According to HSE06 hybrid DFT, the (10-1) surface of CdMgTe2 in Pm (terminated by a half-occupied layer of Cd, with Te beneath, from the bulk band edges) has an electron affinity χ of 3.32 eV. At the r2SCAN+rVV10 with HSE06 band edges level, Cd vacancy in Mg2Cd3TeS4 in I-4m2 (site 4e at 0 0 0.19) (remark: further charges may be stable) shows a charge-state transition level (-1/-2) referenced to the VBM of 1.27 eV and a charge-state transition level (-1/-2) under the CBM of 0.50 eV.